orthorhombic AgInTeSe (I212121, orthorhombic) by HSEsol => cell volume per atom 29.9 A^3/atom
tetragonal Sc5Sb4S (I4/mmm, tetragonal), (110) face by r2SCAN meta-GGA => WF 4.02 eV
ε-CoSi, (100) face by RPBE => RPBE adsorption energy of H -0.063 eV, ΔE_CO* (RPBE) -1.72 eV, RPBE ΔΔE_ads (H − CO) 1.66 eV
hexagonal Ca2Zn6Ge3 (P-62m, hexagonal), (10-10) face by r2SCAN meta-GGA => WF 3.38 eV
hexagonal La2In (P-6m2, hexagonal), (10-13) face by r2SCAN meta-GGA => surface energy γ 0.86 J/m2
LiNbO3-type ZnSnO3 (R3c) by r²SCAN+rVV10 => cell volume per atom 11.2 A^3/atom
tetragonal MgCdZn2Te4 (I-42m, tetragonal) by derived from HSE06, and from the study of doping limits (r²SCAN, against HSE06's band edges) => energy span from the hole-doping limit to the electron-doping limit 2.25 eV
monoclinic Mg2NbN3 (C2/c, monoclinic) by HSE06 (on a learned potential's structures, which DFT didn't relax again where its forces were small, with any size correction from that potential's own relaxations, and in HSE06's lattice) => HSE06 migration barrier of interstitial Cu along the lowest-energy path 0.108 eV